According to BEEF-vdW on rev-vdW-DF2 geometries, an ordered monolayer of the thiol C12H23F3S (R-SH → RS* + H*, R = 12,12,12-trifluorododecyl, H* on a surface anion) on clean (0001) facet of α-phase Al₂O₃ (remark: this kind of calculation missed its lab check; at one density or more, includes a rearrangement of the surface; at one density or more, a surface atom has sunk, which raises the work function, and another form may be as low) has a packing density with the lowest energy per molecule (out of 2.56, 3.41 and 3.83) of 3.41 molecules/nm².

At the r²SCAN+rVV10 level, the reaction B-O + HF → B-F + H-O of one molecule with one B-O bond in BPSG with an atomic ratio B:P:Si = 3:2:14 (modeled as Si₂₈B₆P₄O₇₅) (at one 1.36 Å bond picked for a low transition state, with the attacked B bonded to 3 O, and the leaving O to 1 B and 1 Si at an angle of 139° to the bond, with the molecule beside it, before it reacts) (remark: the glass is a bond-switching model) shows a distance from the attacked B to the leaving O of 1.37 Å, a distance from the attacked B to the molecule's F of 2.41 Å, a distance from the molecule's F to the transferred H of 0.96 Å and a distance from the leaving O to the transferred H of 3.14 Å.

According to r2SCAN meta-GGA, MoSi₂ in I4/mmm, #139 (C11b structure, in shear on (013) along [100], other stresses relaxed) has a distance between the Mo-Si neighbours that the load stretches most (at 17.5% shear strain) of 2.900 Å, a distance between the Mo-Si neighbours that the load stretches most (at 20% shear strain) of 2.982 Å, a distance between the Mo-Si neighbours that the load stretches most (at 21% shear strain) of 3.019 Å, a distance between the Mo-Si neighbours that the load stretches most (at 21.9% shear strain) of 3.054 Å, a distance between the Mo-Si neighbours that the load stretches most (at 22.8% shear strain) of 3.102 Å and a distance between the Mo-Si neighbours that the load stretches most (at 24.5% shear strain) of 3.231 Å.

At the RPBE level, H(ads) on bare TiN(100), atomic adsorption (coverage 0.86 per nm²) shows a shortest bond from adsorbate H to surface Ti of 1.78 Å.

At the B2GP-PLYP-D3(BJ)//ωB97X-D3(BJ) level, the gas-phase ion-pair formation e⁻ + IrCp(py) → IrCp⁻ + pyridine⁺ + e⁻ (py: pyridine) (remark: not checked against measurements) shows a thermochemical threshold energy at 0 K of 11.89 eV.

At the HSE06 ΔSCF level, a C atom (bonded to 4 Si at 1.88 to 1.90 Å; 6.4 Å into the 4H-SiC from the interface at the Si face (0001) of 4H-SiC) in a stack of SiO₂/4H-SiC stack with (0001) and (000-1) interfaces (model 2) (remark: atoms' shifts narrowly missed their lab check; one small model of the interface) shows a core-level C 1s binding-energy shift (relative to the mean line inside the 4H-SiC) of 0.00 eV.

At the rev-vdW-DF2 level, the surface reaction Al(N(CH₃)₂)(ads) + H(ads) → Al(ads) + HN(CH₃)₂(ads) on IrAl(110) with Al/Ir termination (remark: the saddle has no imaginary mode on a rigid slab; the saddle is only one stage's, and another may be higher; DFT didn't follow the whole path) shows a Al-N distance in the transition state (breaking bond) of 2.95 Å, a N-H distance in the transition state (forming bond) of 1.03 Å, a net Bader charge on the adsorbate in the transition state of 1.11 e and a zero-point correction to the forward barrier of 0.14 eV.

At the r2SCAN meta-GGA level, an O vacancy with added N near the interface of amorphous HfO2 on amorphous InGaZn4O7 (0.6 Å into the amorphous InGaZn4O7 from interface 1) (remark: one site in one model; a metastable level in HSE06; the glass itself may hold the carrier; the same calculation in HSE06 missed its lab check) shows a transition level above valence band of amorphous InGaZn4O7 (+1/0) of 0.71 eV and a transition level above valence band of amorphous InGaZn4O7 (0/-1) of 0.90 eV.

At the r²SCAN+rVV10 level, the etch step (*Si)2(*SiF)Si• + CH3F(g) → (*Si)2(*SiF)SiF + CH3(g) (the dangling bond taking F from CH3F) on Si(100)-(2×1):F with one F on each dimer atom (1.18 nm² cell) (remark: this method missed its lab check on barriers; a higher saddle may lie on the way; a lower path may exist; a structure isn't fully relaxed; its electronic state is in doubt; semilocal DFT tends to lower or remove radicals' barriers) shows an activation barrier (from the adsorbed state) of 0.67 eV, a transition-state energy (relative to the separated reactants) of 0.21 eV, a reverse barrier (from the adsorbed products) of 1.33 eV and an overall barrier (largest rise from any state to a later one, desorption included) of 0.67 eV.

At the B2GP-PLYP-D3(BJ)//ωB97X-D3(BJ) level, gaseous SiHClI2 (name: chlorodiiodosilane) shows a vertical ionization energy of 9.56 eV.

At the HSE06 on r²SCAN geometries level, a Ga atom (bonded to 5 O; 2.92 Å from the defect) at interstitial H (charge -1; as H on metal; nearest metals Zn at 1.7 Å, Ga at 1.8 Å, Zn at 2.2 Å, Ga at 2.9 Å and Ga at 3.1 Å) in low-density amorphous structure of InGaZnO₄ at 5.53 grams per cubic centimetre (remark: such values missed their lab check; a learned potential made the glass; usually not the lowest form at this charge) shows a quadrupole coupling C_Q of ⁷¹Ga of 24.2 MHz.

At the optB88-vdW//rev-vdW-DF2 level, Ni(iPr-amd) adsorbed on Ni/Si-terminated NiSi(111) (iPr-amd: N,N'-diisopropylacetamidinate) (remark: the same calculation in rev-vdW-DF2 missed its lab check) shows a formation energy (against Ni(s), CH4(g), NH3(g) and H2(g)) of 3.96 eV.

At the PBE0-D3(BJ) level, the gas-phase reaction Ge(dmamp)2 → Ge(dmamp) + dmamp (dmamp: 1-dimethylamino-2-methyl-2-propoxo) (remark: not checked against measurements) shows a bond dissociation enthalpy at 298 K of 370.6 kJ/mol and a reaction entropy at 298 K and 1 bar of 228 J/(mol K).

At the RPBE//rev-vdW-DF2 level, an adlayer of acac on Al/Sc-terminated Al3Sc(111) (2.03 nm² cell, acac: acetylacetonate) (remark: not checked against measurements) shows a mean formation energy per adsorbate (0.5 per nm², against CH4(g), H2O(g) and H2(g)) of 4.99 eV, a mean formation energy per adsorbate (1.0 per nm², against CH4(g), H2O(g) and H2(g)) of 5.36 eV, a mean formation energy per adsorbate (1.5 per nm², against CH4(g), H2O(g) and H2(g)) of 5.41 eV, a mean formation energy per adsorbate (2.0 per nm², against CH4(g), H2O(g) and H2(g)) of 5.34 eV, a mean formation energy per adsorbate (2.5 per nm², against CH4(g), H2O(g) and H2(g)) of 5.57 eV and a mean formation energy per adsorbate (3.0 per nm², against CH4(g), H2O(g) and H2(g)) of 5.59 eV.

According to ωB97M-V/SMD//B3LYP-D4, silicon–fluorine bond hydrolysis in SiH₃-F by liquid water (3 further explicit waters, in pure water, associative path) (remark: this method missed its lab check) has a Gibbs energy of the reactant complex relative to the separated reactants (25 °C) of 21.1 kJ/mol, a Gibbs energy of the first intermediate relative to the separated reactants (adduct, 25 °C) of 17.0 kJ/mol, a Gibbs energy of the second intermediate relative to the separated reactants (adduct, 25 °C) of 64.9 kJ/mol and a Gibbs energy of the product complex relative to the separated reactants (25 °C) of 27.6 kJ/mol.

According to DFT-LDA, TiO₂ in the rutile structure with Ga on 2 of the Ti sites and 1 O site left vacant in 8 formula units (lowest arrangement found, (110) film clamped to the lattice of RuO2, space group P1, the ideal rutile cell's axes a ≤ b) (remark: not checked against measurements; for one orientation of the dopants; the cell is polar, so this may be a frozen ferroelectric's response; undoped rutile TiO2 comes out much too soft; includes local shifts around the defects) has an ionic polarization from formal charges of 17.9 μC/cm².

At the rev-vdW-DF2 level, Cl_Ti defect at a depth of 4.2 Å in Si-terminated C49-TiSi₂(021) (axes a < c < b, Cl relaxes off the site) (remark: the real surface would probably be partly covered by its own adatoms) shows a height of Cl above the clean surface's top atoms of -4.42 Å, a displacement of Cl from the lattice site of 0.89 Å, a distance from Cl to the nearest Si of 2.39 Å, a Bader charge of Cl of -0.92 e and a largest displacement of a host atom of 0.47 Å.

According to transition-state theory on RPBE//r²SCAN+rVV10, the reaction GaCl3(g) → GaCl2* + Cl* (dissociative adsorption; the two halves go to opposite ends of two neighbouring dimers) at whichever two nearby dimer atoms give the lowest path (bare Ge and bare Ge) on clean Ge(001)-(2×1) (2.56 nm² cell) (remark: r2SCAN+rVV10 missed its lab check on barriers; a higher saddle may lie on the way; a lower path may exist) has a log10 of the rate constant of crossing the barrier in s⁻¹ (from the adsorbed state, 300 °C) of 7.9, a log10 of the rate constant of crossing the barrier in s⁻¹ (from the adsorbed state, 400 °C) of 8.6 and a log10 of the rate constant of crossing the barrier in s⁻¹ (from the adsorbed state, 500 °C) of 9.1.

According to HSE06 on r²SCAN geometries, an In atom (bonded to 6 O; 3.93 Å from the defect) at interstitial H (charge +1; as a hydroxyl; nearest metals In at 2.6 Å, In at 2.7 Å, In at 2.7 Å, Zn at 2.8 Å and Ga at 3.2 Å) in amorphous phase of In-Ga-Zn-O with 2:1:1 cation stoichiometry (remark: such values missed their lab check, which had only other elements; a learned potential made the glass) has a quadrupole coupling C_Q of ¹¹⁵In of 211 MHz.

According to CCSD(T)//ωB97X-D3(BJ), Cl atom loss from gaseous ZnCl₂(OH₂) to form ZnCl(OH₂) (remark: not checked against measurements) has a bond dissociation energy at 0 K of 4.64 eV.

According to ωB97M-V/SMD//B3LYP-D4, the first transition state for Si-N bond cleavage in the silicon nitride cluster model Si(NH₂)₃-NHSiF₃ by H₃PO₄ in water (3 further explicit waters, etchant at 1 mol/L, associative path; at this point: Si-O forms) has a Si-N Wiberg bond order (bond to the leaving group) of 0.73, an intrinsic atomic orbital charge on the central Si of 1.75 e, an intrinsic atomic orbital charge on the leaving N of -1.21 e and a Si-O Wiberg bond order (forming bond) of 0.17.

According to rev-vdW-DF2//r²SCAN+rVV10, the reaction O-H* + SiMe3(OMe) → O-SiMe3* + MeOH (SiMe3(OMe) = methoxytrimethylsilane) on amorphous SiO2 with 4.1 OH per nm² (1.45 nm² cell) (remark: r2SCAN+rVV10 missed its lab check on barriers; one patch of a glass that a learned potential made; the slab has a lower form) has an activation barrier (from the adsorbed state) of 1.41 eV and a transition-state energy (relative to the separated reactants) of 0.43 eV.

According to ωB97M-V/SMD//B3LYP-D4, the aqueous cleavage of the Ga-Sb bond of Ga(OH)2(H2O)-SbH2 (a cluster model of GaSb) by HF (3 further explicit waters, etchant at 1 mol/L, a path on which the metal first binds the new group) (remark: this method missed its lab check; the change with temperature is unreliable; the metal has fewer neighbors than in many solids, so may react far more easily than its film; the metal may hold too few waters; ωB97M-V's barriers on metals are below measured ones) has a Gibbs energy barrier at 80 °C (largest rise from the reactants or any minimum reached first) of 109.9 kJ/mol and a log10 of the Eyring rate per bond in s⁻¹ (80 °C, 1 mol/L of etchant) of -3.4.

At the DFT (PBEsol) level, anatase TiO2 with 6 Sn for Ti in 8 formula units (one quasi-random cell, stress-free, space group C2/m, the ideal anatase cell's axes a ≤ b) (remark: the same calculation in r2SCAN+rVV10 missed its lab check) shows a soft-mode frequency along a of 239 cm-1, a soft-mode frequency along b of 250 cm-1, a soft-mode frequency along c of 413 cm-1, a soft-mode share of the ionic permittivity along a of 0.21, a soft-mode share of the ionic permittivity along b of 0.44 and a soft-mode share of the ionic permittivity along c of 0.36.